Computed values

At the HSE06 level, an N dangling bond (backed by two Si and one Ga) near the interface of Si3N4 on the polar faces of GaN (1.3 Å into the amorphous Si3N4 from interface 1, the Ga face, (0001), of GaN against Si3N4, Fermi level at the VBM of GaN, against H2 molecules) (remark: one site in one model; the carrier is trapped on other atoms nearby; not checked against measurements) shows a defect formation energy with the hydrogen-passivated site as the starting structure, charge 0 of 2.24 eV.